Simulation summary

Task: estimate the r²SCAN-D4/SMD//B3LYP-D4 result for water-induced Ge–Sn bond scission in aqueous GeH3-SnH3 (a molecular model of GeSn) (3 further explicit waters, in pure water, direct path with no adduct) (remark: this method missed its lab check).
Answer: Gibbs free energy of association of the separated reactants into the reactant complex at 25 °C 20.6 kJ mol⁻¹, relative Gibbs energy ΔG of the intermediate (bond cleaved, incoming group bound to the central atom, 25 °C, separated reactants as zero) 116.7 kJ mol⁻¹, Gibbs energy ΔG of transition state 2 (transfer of hydrogen) relative to the infinitely separated reactants at 25 °C 124.4 kJ mol⁻¹ and G_rel of the product complex (25 °C, reference: infinitely separated reactants) 50.6 kJ mol⁻¹